Computed values

Q: What does PBEsol give for face-centered cubic Li?
A: The ρ is 0.575 g/cm³, the mean nearest-neighbour distance is 3.049 Å, the unit-cell parameter a is 4.311 Å and the min. NN distance for Li is 3.049 Å.
Measurements on it find a density of 0.5445 g/cm³ (ccp, 78 K) and a = 4.41 Å (fcc, 77 K).

Q: What does PBE0 give for ordered Si0.5Ge0.5 in R3m, rhombohedral?
A: The calculated band gap E_g is 1.68 eV.
Measurements on Si0.5Ge0.5 (alloy, amorphous) find an optical gap of 1.45 eV (film, hydrogenated a-Si,Ge:H, about 50 at.% Ge, glow discharge, Tauc plot).

Task: estimate the PBE result for CoCu in C2/m (+0.8% uniaxial strain along [100]).
Answer: maximum first-shell Cu–neighbour separation r_max 2.618 Å and average Poisson strain -0.307 %

Q: What does PBEsol give for Al2C4W3Zr3 in P3m1, trigonal?
A: The calculated band gap E_g is 0.00 eV.

Task: estimate the PBEsol result for HoAgTe2 in I41/amd.
Answer: formation enthalpy -0.82 eV atom⁻¹

Task: estimate the PBEsol result for Ba3Nb2O9Pb in P6_3/mmc, hexagonal (under biaxial strain of +1% in the (0001) plane, other dimensions fixed).
Answer: energy difference ΔE with respect to the unstrained lattice 1.967 meV/atom and ⟨σ_∥⟩ (tension positive) 2.068 GPa

Task: estimate the PBEsol result for Ni3In2Sb2 in C2/m (+1.5% biaxial strain in the (001) plane).
Answer: average volume per atom 17.9 Å³ per atom

Q: What does PBE give for MnOSSr in R3m, rhombohedral (at 4 GPa)?
A: The unit-cell parameter a is 3.687 Å, the c-axis lattice parameter is 17.62 Å, the ρ is 4.577 g/cm³, the mean nearest-neighbour distance is 2.467 Å and the average of the 6 shortest interatomic distances from the Mn site is 2.492 Å.

Q: What does PBE+D3(BJ) give for Pt4S3Se3Te2 in P3m1?
A: The near-Fermi-level density of states (DOS, window half-width ≈ 0.4 eV) is 0.581 states/eV per atom.

Task: estimate the r²SCAN result for ZnSnO3 in C2/m (+3.6% uniaxial strain along [010], other dimensions held).
Answer: energy difference ΔE with respect to the unstrained lattice 14.14 meV/atom and uniaxial stress σ (positive in tension) 10.01 GPa

Task: estimate the optB88-vdW result for brucite-type CoH2O2 (-1.6% isotropic strain within the (0001) plane).
Answer: average volume per atom 7.6 Å³ per atom

Task: estimate the PBEsol result for Ta2CrN3 in P-62m (at 12 GPa).
Answer: net magnetic moment μ 0.24 Bohr magnetons per atom